First-principles data

Ga-site Au at the As core of the vacancy-type Frank partial dislocation in GaAs [F-43m] (1/3⟨111⟩ partial dislocation, line along ⟨110⟩, fault in the (111) plane, core configuration of lowest energy found, periodic images of the defect 16.0 Å apart along the line) was studied in HSE06 on r2SCAN geometries (remark: not checked against measurements), where its lowest-formation-energy charge state in the dislocation core, E_F at midgap equals 0.00 e, its thermodynamically stable defect charge state in bulk, midgap Fermi level equals -1 e, its Fermi level above the bulk VBM at which the defect at the core changes between charge states 0 and -2 equals 1.14 eV, its charge transition level ε(+1/0) in the bulk, relative to the VBM equals 0.02 eV, its charge transition level ε(0/-1) in the bulk, relative to the VBM equals 0.36 eV and its charge transition level ε(-1/-2) in the bulk, relative to the VBM equals 0.70 eV. Interstitial gold atom at a 90° Shockley partial dislocation in Si [Fd-3m] (Burgers vector 1/6⟨112⟩, line along ⟨110⟩, glide plane (111), core structure: glide set, with the single-period reconstruction, one defect per 15.4 Å of line) was studied in HSE06 on r2SCAN geometries (remark: not checked against measurements), where its lowest-formation-energy charge state in the dislocation core, E_F at midgap equals 1 e, its thermodynamically stable defect charge state in bulk, midgap Fermi level equals 1 e, its Fermi level above the bulk VBM at which the defect at the core changes between charge states +1 and -1 equals 0.66 eV and its charge transition level ε(+1/-1) in the bulk, relative to the VBM equals 0.95 eV.